First-principles data

## monoclinic HfO₂, Ba–F complex (Ba_Hf–F_O), oxygen site having 3 hafnium neighbours, mean distance 2.08 Å, excess of spin-up over spin-down worth 1 μB at charge 0 and 0 μB at charge -1
DD-r2SCAN + one-dimensional multiphonon theory with HSE06 coupling results
remark: one charge is never the lowest (negative U); the host also self-traps holes; from an extrapolated curve; near or past the s-wave limit, so it only shows fast capture; such values missed their lab check badly, and real capture can be far faster
direct multiphonon capture cross-section at 300 K (hole capture at charge -1): 8.5e-15 cm²

## alpha-Al₂O₃ (R3̄c), Te substitutional on O (Te_O), total spin moment of 1 μB in the +3 charge state and 0 μB in the +2 charge state, with a metastable structure in the +3 charge state
r2SCAN + one-dimensional multiphonon theory with HSE06 coupling results
remark: one charge is never the lowest (negative U); the repulsion is overstated; depends on where the coupling is taken; such values missed their lab check badly, and real capture can be far faster
direct multiphonon capture cross-section at 300 K (hole capture at charge +2): 1.4e-20 cm²

## rutile (TiO₂), Au substitutional on Ti (Au_Ti), net spin moment: 0 μB for charge -1, 1 μB for charge -2
DD-r2SCAN + one-dimensional multiphonon theory with HSE06 coupling results
remark: depends on the cell's size; a lower state was found; from an extrapolated curve; such values missed their lab check badly, and real capture can be far faster
direct multiphonon capture cross-section at 300 K (electron capture at charge -1): 9.7e-15 cm²

## tetragonal SrTiO₃, Pd substitutional on Ti (Pd_Ti), net spin moment: 1 μB for charge -1, 2 μB for charge -2
DD-r2SCAN + one-dimensional multiphonon theory with HSE06 coupling results
remark: depends on the cell's size; may include a distortion of the host itself; from an extrapolated curve; other routes probably dominate; such values missed their lab check badly, and real capture can be far faster
direct multiphonon capture cross-section at 300 K (hole capture at charge -2): 2.8e-19 cm²

## bixbyite In₂O₃, Ag substitutional on In (Ag_In), indium site having 6 oxygen neighbours, mean distance 2.18 Å, excess of spin-up over spin-down worth 0 μB at charge +2 and 1 μB at charge +1
r2SCAN + one-dimensional multiphonon theory with HSE06 coupling results
remark: the carrier changes its orbital on the way; from an extrapolated curve; other routes probably dominate; depends on where the coupling is taken; such values missed their lab check badly, and real capture can be far faster
direct multiphonon capture cross-section at 300 K (electron capture at charge +2): 8.7e-17 cm²

## 3C-SiC (F4̄3m), Mg substitutional on Si (Mg_Si), net spin moment: 2 μB for charge 0, 1 μB for charge -1
DD-r2SCAN + one-dimensional multiphonon theory with HSE06 coupling results
remark: the carrier changes its orbital on the way; from an extrapolated curve; other routes probably dominate; such values missed their lab check badly, and real capture can be far faster
direct multiphonon capture cross-section at 300 K (hole capture at charge -1): 1.4e-15 cm²

## Ge, In–In complex (In_Ge–In_Ge), net spin moment: 1 μB for charge -1, 0 μB for charge -2
DD-r2SCAN + one-dimensional multiphonon theory with HSE06 coupling results
remark: the pair isn't bound at some charges; such values missed their lab check badly, and real capture can be far faster
direct multiphonon capture cross-section at 300 K (electron capture at charge -1): 4.9e-17 cm²

## beta-Ga2O3 (C2/m), Fe on Ga's site next to interstitial H, on the Ga site with 6 O neighbours at a mean 2.00 Å, net spin 4 μB at charge +2 and 5 μB at charge +1
HISS + one-dimensional multiphonon theory with HSE06 coupling results
remark: the pair isn't bound at some charges; the host also self-traps holes; the repulsion is overstated; such values missed their lab check badly, and real capture can be far faster
direct multiphonon capture cross-section at 300 K (hole capture at charge +1): 2.2e-21 cm²

## wurtzite GaN (P63mc), P on N's site next to a vacancy of Ga, net spin 0 μB at charge -1 and 1 μB at charge -2
r2SCAN + one-dimensional multiphonon theory with HSE06 coupling results
remark: the same atoms are lower as another defect; other routes probably dominate; such values missed their lab check badly, and real capture can be far faster
direct multiphonon capture cross-section at 300 K (hole capture at charge -2): 1.4e-21 cm²

## GaAs, Cu substitutional on Ga (Cu_Ga), net spin moment: 2 μB for charge 0, 1 μB for charge -1
r2SCAN + one-dimensional multiphonon theory with HSE06 coupling results
remark: depends on the cell's size; from an extrapolated curve; such values missed their lab check badly, and real capture can be far faster
direct multiphonon capture cross-section at 300 K (hole capture at charge -1): 2.7e-14 cm²

## diamond cubic Si (Fd-3m), Pt on Si's site next to interstitial Si, net spin 1 μB at charge +1 and 0 μB at charge 0
r2SCAN + one-dimensional multiphonon theory with HSE06 coupling results
remark: it has rearranged away from the named sites; one charge would lose its carrier to a band; depends on the cell's size; from an extrapolated curve; such values missed their lab check badly, and real capture can be far faster
direct multiphonon capture cross-section at 300 K (hole capture at charge 0): 4.9e-16 cm²

## GaP, P-on-Ga antisite defect (P_Ga), net spin moment: 0 μB for charge 0, 1 μB for charge -1
DD-r2SCAN + one-dimensional multiphonon theory with HSE06 coupling results
remark: from an extrapolated curve; such values missed their lab check badly, and real capture can be far faster
direct multiphonon capture cross-section at 300 K (electron capture at charge 0): 2.5e-14 cm²